Computed values

With r2SCAN with HSE06 band edges, we obtain for Mo3Ba/a-Al2O3 (remark: a learned potential made the glass; doubtful) a hole barrier of 4.97 eV.